Simulation summary

| crystal | symmetry | functional | remark | ωTO(Γ) [cm⁻¹] |
|---|---|---|---|---|
| KNb3O8 | Cmcm | r2SCAN+D3 | the highest polar mode's | 999 |